Calculated properties

According to r2SCAN, an In atom (bonded to 6 O at 2.03 to 2.39 Å) in non-crystalline InGaZnO4 formed by cooling at 270 kelvin per picosecond (defect-free, quenched sample 1) (remark: such values missed their lab check, which had only other elements; a learned potential made the glass) has a QCC C_Q for In-115 of -272 MHz and an EFG tensor asymmetry of 0.63.